Calculated properties

With r²SCAN, we obtain for niobium diboride (space group P$\bar{3}$m1, trigonal) a density of 6.38 g/cm³, a formation energy with respect to competing phases of 250 meV/atom, a crystal binding energy relative to isolated atoms of 6.78 eV per atom and a DOS at E$_F$ of 0.32 per eV per atom. Experimentally, NbB2 (P6/mmm) has a cohesive energy of 480.3 kcal/mol (derived from formation enthalpy at 298 K). Experimentally, NbB2 (hexagonal, P6/mmm) has a density of 6.97 g/cm³.